Q: What does PBE give for TiW$_5$ (010) (Cmmm) (13.5 Å film)?
A: The surface energy γ is 3.2 J/m2.

Task: estimate the PBE0 result for a substitutional arsenic impurity at the sulfur site (site 3 of 3) in Lu$_4$S$_5$O (C2) (5% As).
Answer: theoretical ε(lowest unoccupied) − ε(highest occupied) 2.212 eV, net magnetic moment of the simulation cell (spin only) 1 Bohr magnetons and maximum local spin moment 0.399 Bohr magnetons